r2SCAN+SOC run on tetragonal Hf₂Ge (#140), substitutional W impurity at the Ge site (W_Ge), 1/8 substitution (remark: doubtful: it includes the strain energy of another functional's geometry) finished: substitution energy E_sub = 3.7 eV
vdW-DF3-opt1 run on Sc2CF2 (P-3m1), sheet, 1 layer finished: ionization potential (IP) = 5.1 eV
HISS run on orthorhombic AgCu₂AuSn₂ (#63), (010) surface plane, film thickness 6.3 Å finished: E_vac − EF = 4.2 eV
HSE06 hybrid DFT run on VSnPt2Se8 (C2/m), sheet, 1 layer (remark: doubtful) finished: CBM depth below vacuum = 5.5 eV
DFT-LDA run on monoclinic Ta₂Te₂Se (#12), sheet, 1 layer thick finished: E_vac − EF = 5.1 eV
SevenNet-0 (machine-learned potential) run on orthorhombic UAu₂Al₂ (#67), (110) surface plane, film thickness 4.3 Å (remark: not the ground state) finished: E_surf = 0.9 J/m^2
r2SCAN+SOC run on orthorhombic Ag₂AsSe₃ (#44), (100) surface plane, film thickness 9.1 Å finished: CBM depth below vacuum = 4.7 eV
DFT (PBEsol) run on orthorhombic MgB₄ (#62), substitutional Cr impurity at the Mg site (Cr_Mg), 1/8 substitution finished: total spin magnetic moment of the cell = 4.075 Bohr magnetons, maximum local spin moment = 3.251 Bohr magnetons
DFT (PBEsol) run on Ga2In2B2AsSb5 (Pmm2) finished: DOS near EF (about ±0.4 eV) = 0.069 states/eV per atom, energy of mixing ΔE_mix (reference states: Ga₂B₄AsSb₅ and Ga₂In₄AsSb₅, both in space group Pmm2) = 45.64 meV atom⁻¹
DFT (PBEsol) run on orthorhombic Zn₂AlNO₂ (#36), substitutional Pb impurity at the Al site (Pb_Al), 1/6 substitution finished: substitution energy E_sub = 6.1 eV
r2SCAN meta-GGA run on trigonal Y₃Sb₂Se (#164) finished: formation energy from the elements = -1.6 eV per atom
PET-OMat-S (machine-learned potential) run on tetragonal Au₄Cu₃ (#139) finished: bulk modulus = 135 GPa
SOGGA run on FeGa₂Al₆, (10-10) film, around 12 Å in thickness, indices relative to the ordered structure's axes finished: DOS near EF (about ±0.2 eV) = 0.398 states/eV per atom, spin polarisation of the electronic states near the Fermi level = 1.25 %, maximum local spin moment = 0.618 Bohr magnetons
BEEF-vdW run on monoclinic HCuTlSeO₅ (#11), substitutional Al impurity at the Tl site (Al_Tl), 1/4 substitution (remark: not the ground state) finished: total spin magnetic moment of the cell = 2 Bohr magnetons, maximum local spin moment = 0.508 Bohr magnetons
PBEsol+DMFT run on Co5GaB2 (Immm) finished: largest long-lived d-shell local moment in the paramagnetic state = 0.874 Bohr magnetons, largest instantaneous d-shell magnetic moment = 1.615 Bohr magnetons, quasiparticle mass enhancement = 1.851
SG4 run on monoclinic K₂HOBr (#11), (100) surface plane, film thickness 6.3 Å finished: calculated band gap = 3.3 eV
HSE06 hybrid DFT run on monoclinic MgHgTeSe (#6) finished: calculated band gap = 1.2 eV
r2SCAN meta-GGA run on monoclinic KAs₂ (#12), substitutional Sr impurity at the K site (Sr_K), 1/12 substitution finished: a = 13.01 Å, unit-cell edge length b = 3.714 Å, c-axis length = 8.893 Å, ⟨d⟩ from the doped site to its 10 NNs = 3.487 Å, lattice volume change on a per-atom basis = -0.405 %
DFT-LDA run on monoclinic Si₂AsNO (#4) finished: volume per atom = 15 Å3/atom
r2SCAN meta-GGA run on hexagonal SrAuSi (#187), substitutional Ga impurity at the Si site (Ga_Si), 1/8 substitution finished: DOS near EF (about ±0.4 eV) = 0.518 states/eV per atom
DFT (PBEsol) run on hexagonal Hf₂NbB₆ (#191) finished: second-order elastic constant C33 = 450.6 GPa, second-order elastic constant C44 = 262.9 GPa, frequency of the highest optical mode at Γ in the computed cell = 830.4 cm^-1, Poisson's ratio (Hill) = 0.170, longitudinal wave speed cL in a polycrystal = 7.703 km/s, isotropic aggregate VS = 4.858 km/s
MS0 run on tetragonal Zr₂TaGe₂ (#127), neutral Ta vacancy defect (Vac_Ta), 40 atoms/cell finished: DOS near EF (about ±0.4 eV) = 0.507 states/eV per atom
r2SCAN meta-GGA run on orthorhombic AgTeCl₃F₃ (#42) finished: calculated band gap = 0.0 eV
r2SCAN meta-GGA run on Cs2NaTbCl6 (Fm-3m) finished: maximum local spin moment = 5.930 Bohr magnetons
DFT (PBEsol) run on tetragonal MgZr₃Pd₁₂ (#123), neutral C interstitial (Cᵢ), pure-element reservoirs, 32-atom supercell finished: defect formation energy = 2.5 eV
CAM-B3LYP run on phenacite-type Ge₃N₄, substitutional Cu impurity at the Ge site (Cu_Ge), 1/18 substitution (remark: doubtful) finished: calculated width of the largest electronic gap close to EF = 4.040 eV
DFT-LDA run on triclinic In₇As₂Sb₅ (#1), substitutional Ga impurity at the In site (Ga_In) (site 1 of 7), 1/14 substitution (remark: doubtful: it includes the strain energy of another functional's geometry) finished: substitution energy E_sub = -0.1 eV
GAM run on monoclinic Cs₂ZnSnTe₃Se (#8) finished: conduction-band effective mass = 0.57 m0
HISS run on monoclinic W₃Mo₂S₁₀ (#8), sheet, 1 layer thick finished: ionization potential (IP) = 6.4 eV
r2SCAN meta-GGA run on orthorhombic Nb₅B₂As (#69), neutral H interstitial (Hᵢ), 32 atoms/cell finished: DOS near EF (about ±0.4 eV) = 0.296 states/eV per atom
MACE-MPA-0 (machine-learned potential) run on trigonal NbMoN (#156) (remark: without LO-TO splitting) finished: highest optical phonon frequency at Γ = 495 cm^-1
PET-OMat-S (machine-learned potential) run on Mn5Si (P-62m), neutral Si-on-Mn antisite (next to 10 Mn and 2 Si), 36-atom cell, Mn-rich finished: defect formation energy = 0.5 eV